Formula, Symmetry, Case, Functional, K0 [GPa], experiment
CsNaAg2Te2, P-3m1, -, SevenNet-0+D3(BJ) (machine-learned potential), 25, -
Cd3ZnTe4, Pm, -, PBEsol, 43, -
LiZnAs, P4/nmm, -, N12, 48, -
vacancy-ordered double perovskite cesium tellurium chloride, -, -, PBEsol, 11, -
alpha-quartz silica, P3221, at 4.5 GPa, PBEsol, 56, "SiO2 (α-quartz, P3121) at ambient pressure: bulk modulus = 38 GPa"
scandium(III) telluride, R-3, -, PET-OMAD-S (machine-learned potential), 38, -
Au4Zn, I4/mmm, -, PET-OMat-S (machine-learned potential), 125, -
ScInN2, Cmmm, -, PBEsol, 194, -